Simulation summary

Task: estimate the r2SCAN result for Zr₂Nb₂Zn (P4/mmm).
Answer: net moment 0.00 μB/atom

Q: What does r²SCAN, of the electrons alone, at long wavelengths give for SnTa₂MoSe₃S₃ (P6₃)?
A: The birefringence is 0.665 and the refractive index is 3.626.

Task: estimate the r²SCAN+rVV10 result for CdAlSbSe (Pmn2₁).
Answer: volume 28.5 Å³/atom

Q: What does r2SCAN give for a (210) slab of ZnS₂ (Pa-3)?
A: The surface energy is 0.39 J/m2.